Formula  Case  Method  Pull-back force on GeO at 15.89 fs [eV/Å]  Pull-back force on GeO at 36.34 fs [eV/Å]  Pull-back force on GeO at 63.34 fs [eV/Å]  Pull-back force on GeO at 90.34 fs [eV/Å]  Pull-back force on GeO at 117.34 fs [eV/Å]  Pull-back force on GeO at 156.34 fs [eV/Å]
initially clean asymmetric-dimer Ge(100)-p(2×2) with O added to a coverage of 0.8 × 10¹⁴ atoms/cm²  recoil ejection of GeO from the surface, collective kick of the GeO unit (shared ligands in) along the surface normal, outward, 2 Ge–Ge and 1 O–Ge bonds to the surface, Ge at −0.07 Å relative to the highest atom, 1.28 nm² cell, 0 K, one 5.461 eV trajectory  r2SCAN molecular dynamics  3.78  3.71  0.17  -0.73  1.47  0.33